Ta2V3Mn in R-3m by r2SCAN+rVV10 => formation energy -0.2 eV per atom
NiAg3 in C2/m by HSE06 => calculated band gap 0.0 eV
TiNbO4 in I-4m2, +2% uniaxial strain along [001] by r²SCAN => density of states within about 0.2 eV of the Fermi level 0.421 states/eV per atom, spin polarisation near the Fermi level 77.49 %, largest spin moment on one atom 0.444 μB, energy relative to the unstrained cell 1.818 meV/atom, uniaxial stress, positive in tension 2.192 GPa
SrBe2P2 in P-3m1 by HSE06 => calculated band gap 1.3 eV